DFT results

Formula & Space group & Functional & Theoretical VBM–CBM gap [eV] \\
\hline
FrScS2 & R-3m, No. 166 & r²SCAN+rVV10 & 1.90 \\